Simulation summary

Task: estimate the DFT (PBE) result for Bi2CdS4 (I-42d).
Answer: CBM effective mass 0.23 m_0

Task: estimate the DFT (PBEsol) result for titania (TiO2) (P42/mnm) (on the lattice of SnO2).
Answer: reciprocal of the direction-averaged inverse hole effective mass 2.548 m_0, polycrystalline shear modulus in the Voigt-Reuss-Hill approximation 73.78 GPa, E_VRH 172.9 GPa, C11 134.3 GPa and C12 21.60 GPa
As measured, unstrained TiO2 (anatase, I41/amd) has a hole mass of 0.8 m_e. As measured, unstrained TiO2 (rutile, P42/mnm) has a shear modulus of 110 GPa (298 K), a Young's modulus of 283 GPa (ceramic), a C11 of 269 GPa (298 K) and a C12 of 176 GPa (single crystal, 293 K).

Q: What does r2SCAN+rVV10 give for Sn2Ge2SSe3 (Pm) (+1.5% biaxial strain in the (001) plane)?
A: The calculated band gap is 1.18 eV.

Q: What does SevenNet-0 (machine-learned potential) give for La2YLuO6 (Pm) (remark: without LO-TO splitting)?
A: The top zone-centre optical mode is 520 cm⁻¹.